Calculated properties

At the PBEsol, with the gap widened to HSE06's level, zinc-blende Sn₀.₅Si₀.₅ (carriers: electrons) shows an electronic part of the relative permittivity after widening the bandgap to that of HSE06 of 15.1 and a static dielectric constant with the band gap corrected to the HSE06 value of 15.3. At the PBEsol, with the gap widened to HSE06's level, rhombohedral CdAl₃As₃Se (space group R3m, #160) (carriers: electrons) shows an electronic part of the relative permittivity after widening the bandgap to that of HSE06 of 8.1 and a static dielectric constant with the band gap corrected to the HSE06 value of 10.7. At the PBEsol, with the gap widened to HSE06's level, rhombohedral InGaO₃ (space group R3c, #161) (carriers: electrons) shows an electronic part of the relative permittivity after widening the bandgap to that of HSE06 of 4.2 and a static dielectric constant with the band gap corrected to the HSE06 value of 14.7. According to PBEsol, with the gap widened to HSE06's, monoclinic Mg₅CdS₆ (space group C2/m, #12) has an electronic part of the relative permittivity after widening the bandgap to that of HSE06 of 5.3 and a static dielectric constant with the band gap corrected to the HSE06 value of 17.4. At the PBEsol, with the gap widened to HSE06's level, BeP2 (space group C2/c) (carriers: electrons) shows an electronic part of the relative permittivity after widening the bandgap to that of HSE06 of 8.8 and a static dielectric constant with the band gap corrected to the HSE06 value of 9.0. According to PBEsol, with the gap widened to HSE06's, tetragonal Be₂Si₂C₃ (space group I-4m2, #119) (carriers: electrons) has an electronic part of the relative permittivity after widening the bandgap to that of HSE06 of 6.7 and a static dielectric constant with the band gap corrected to the HSE06 value of 12.3. According to PBEsol, with the gap widened to HSE06's, zinc-blende silver(I) iodide (carriers: holes) has an electronic part of the relative permittivity after widening the bandgap to that of HSE06 of 4.6 and a static dielectric constant with the band gap corrected to the HSE06 value of 6.5. According to PBEsol, with the gap widened to HSE06's, TlDySe2 (space group R-3m) (remark: 4f levels left out) has an electronic part of the relative permittivity after widening the bandgap to that of HSE06 of 7.6 and a static dielectric constant with the band gap corrected to the HSE06 value of 25.4. According to PBEsol, with the gap widened to HSE06's, orthorhombic Cs₃InBi₂ (space group Ibam, #72) has an electronic part of the relative permittivity after widening the bandgap to that of HSE06 of 8.8 and a static dielectric constant with the band gap corrected to the HSE06 value of 14.2. At the PBEsol, with the gap widened to HSE06's level, SbAs (space group P213) (carriers: electrons) shows an electronic part of the relative permittivity after widening the bandgap to that of HSE06 of 15.3 and a static dielectric constant with the band gap corrected to the HSE06 value of 16.0. According to PBEsol, with the gap widened to HSE06's, beta-silicon carbide (carriers: electrons) has an electronic part of the relative permittivity after widening the bandgap to that of HSE06 of 6.3 and a static dielectric constant with the band gap corrected to the HSE06 value of 9.6. According to PBEsol, with the gap widened to HSE06's, rhombohedral TmBiO₃ (space group R3c, #161) (remark: 4f levels left out) has an electronic part of the relative permittivity after widening the bandgap to that of HSE06 of 4.4 and a static dielectric constant with the band gap corrected to the HSE06 value of 16.2.